First-principles data

According to optB86b-vdW, CoPt2Ni (Cmmm) ((100) in-plane biaxial strain of +1.5%) (remark: not the ground state) has a calculated band-gap energy of 0.0 eV.
At the GGA-PBE level, BiScAl2O6 (R3) shows an atomic volume of 11 A^3/atom.
According to DFT-LDA, Cu2InAlO4 (P2/m) has an atomic volume of 11 A^3/atom.
According to GGA-PBE, Ni2Pt2GeSi3 (Pm) (uniaxial ε_[010] = +1.6%, ε_⊥ = 0) (remark: doubtful: the k-mesh, or the interpolation on it, may be too coarse) has a DOS within ~0.2 eV of E_F of 0.305 states/eV per atom.
At the PET-OMat-S (machine-learned potential) level, KBS2 (R3m) (remark: without LO-TO splitting) shows a highest-frequency Γ mode without LO–TO splitting of 901 cm^-1.
At the GGA-PBE level, SiC (P3m1) shows a ρ of 3.171 g/cc, an average nearest-neighbour interatomic distance of 1.895 Å, a unit cell dimension a of 3.094 Å, a c of 12.66 Å and a shortest Si nearest-neighbor distance of 1.894 Å. Experiment gives SiC (6H, P63mc) a density of 3.217 g/cm³ (X-ray).
At the WC level, TaRu2Co (P4/mmm) shows a calculated band-gap energy of 0.0 eV.
At the GGA-PBEsol level, ordered In0.5Al0.5N (R3m) (at 8 GPa) shows a lowest zone-centre optic mode frequency (negative when imaginary) of 132.9 cm^-1.